Calculated properties

When antipolar orthorhombic (Pbca) HfO2 with Ce on 6.25% of the cation sites (clamped to the polar phase's (001) plane at -1% biaxial strain, in its own lowest orientation, one quasi-random Hf30Ce2O64 cell) is calculated with r²SCAN+rVV10, the volume per cation site is 33.11 Å³ and the mean in-plane stress (positive if tensile) is -3.3 GPa.
We ran transition-state theory on optB88-vdW//r²SCAN+rVV10 on the reaction RuCpEt(CO)2 → C9H9O2Ru* + H* (by C-H scission; RuCpEt(CO)2 = dicarbonyl(cyclopentadienyl)(ethyl)ruthenium) on clean Pt(111) surface (1.07 nm² cell, gas at 10 Pa) (remark: r2SCAN+rVV10 missed its lab check on sticking probabilities; assumes that the H is carried off; its electronic state is in doubt; with estimated vibrations) and found that its log10 of the net rate per site in s⁻¹, ignoring competing reactions (150 °C) is 4.2, its log10 of the net rate per site in s⁻¹, ignoring competing reactions (250 °C) is 4.2, its log10 of the net rate per site in s⁻¹, ignoring competing reactions (350 °C) is 4.1 and its log10 of the net rate per site in s⁻¹, ignoring competing reactions (450 °C) is 4.1.